DFT results

Task: estimate the GGA-PBEsol result for Fe6AlGe [P-6m2] (non-spin-polarized).
Answer: a 4.992 Å, unit cell dimension c 3.984 Å, calculated density 8.395 g/cm3 and average nearest-neighbor distance ⟨dNN⟩ 2.456 Å

Task: estimate the GGA-PBEsol result for Hg3WN4 [I-42m] (+2% axial strain in the [001] direction).
Answer: N(E) within ~0.2 eV of EF 0.153 states/eV per atom, energy relative to the unstrained structure 1.080 meV per atom and uniaxial stress σ (positive in tension) 1.183 GPa